DFT results

At the r2SCAN+rVV10 level, a shorted capacitor of tetragonal (P42/nmc) ZrO2 (100) between O-ended IrO2(100) electrodes (8 cation planes thick, clamped to the polar phase's lattice, pseudocubic indices, fourfold axis in the plane along the polar phase's long axis, rutile IrO2 strained to fit the film, single domain, at the narrower of its two interfaces) (remark: not checked against measurements; the film reconstructed here) shows an areal density of contacts from the film's Zr to the electrode's Ir of 15.0 per nm², a shortest length of contacts from the film's Zr to the electrode's Ir of 2.76 Å and a mean length of contacts from the film's Zr to the electrode's Ir of 3.39 Å.